DFT results

Formula  Space group  Theory  Shear modulus [GPa]  Young's modulus [GPa]
A15 Mo3Ge  Pm-3n  PBEsol  127  328
B3C12N3PSr2  P321, no. 150  r2SCAN  82  197